Computed values

Formula & Symmetry & System & Method & Remark & Result \\
\hline
BaYSbS & #129 & - & r2SCAN+rVV10 & - & volume 30.9 Å³ per atom \\
NiTe$_{3}$ & #58 & - & r2SCAN+rVV10 & - & density 7.33 g/cm³; energy above competing phases 58 meV/atom; cohesive energy 3.23 eV/atom; states at Fermi level 0.46 per eV per atom \\
SrAgCuTe$_{2}$ & #62 & - & HSE06+D3 & - & calculated least direct gap 1.73 eV; calculated band gap with spin-orbit coupling 1.51 eV; density 6.84 g/cm³; energy above competing phases 18 meV/atom \\
TiW$_{4}$C$_{5}$ & #194 & - & r²SCAN & - & shear modulus 276 GPa; Young's modulus 664 GPa \\
Ta$_{3}$S & #129 & - & r2SCAN+D4 & - & bulk modulus 97 GPa \\
Cs$_{8}$K$_{4}$SiTe$_{3}$F$_{10}$ & #139 & - & HSE & - & calculated band gap 2.86 eV \\
ordered Mg$_{0.5}$Zn$_{0.5}$S & #122 & - & r²SCAN & - & net magnetic moment 0.00 μB per atom \\
LiZrIrSi & #216 & - & GGA-PBEsol & - & shear modulus 79 GPa; Young's modulus 206 GPa \\
Ti$_{4}$Al$_{2}$Po & #129 & - & r²SCAN & - & bulk modulus 90 GPa \\
Ti$_{10}$Nb$_{2}$Mo$_{4}$N$_{15}$ & #139 & - & r²SCAN & - & net magnetic moment 0.00 μB per atom \\
Ta$_{8}$Nb$_{8}$PbSe$_{7}$ & #99 & - & r2SCAN+rVV10 & - & volume 19.1 Å³ per atom \\
YPd & #62 & - & r²SCAN & - & bulk modulus 90 GPa \\
Bi3GaS6 & P21/m & - & r2SCAN+rVV10 & - & volume 23.7 Å³ per atom \\
Sc2TaS6 & P-31m & (132) surface & r2SCAN+D4 & perhaps lowered by a distortion & surface energy 0.31 J/m² \\
Fe$_{3}$SnGe & #166 & (01$\bar{1}$2)-oriented surface & r²SCAN & - & surface energy 1.25 J/m² \\
Ti2Fe4AlSiH & Pmmm & (010) surface, no spin & r²SCAN & - & surface energy 2.49 J/m² \\